First-principles data

pilsenite (Bi4Te3), (11-20) facet, 9.0 Å thin film
functional: DFT (LDA)
EA: 4.32 eV

Bi2In2Sb2Te9 in C2/m, sheet, 2 layers
functional: HSE12s
ionization potential: 5.34 eV